First-principles data

| compound | case | functional | W···Al separation in the additional bonding contact between the reactants [Å] | W-Al Mayer bond order (extra bond between the reactants) | O···Al separation in the additional bonding contact between the reactants [Å] | O-Al Mayer bond order (extra bond between the reactants) | Hirshfeld charge of the first reactant fragment [e] |
|---|---|---|---|---|---|---|---|
| initial complex of WH3(O)F with AlH3 on the gas-phase ligand-exchange pathway to WH4(O) + AlH2F | singlet | ωB97X-V | 2.83 | 0.22 | 1.89 | 0.62 | 0.01 |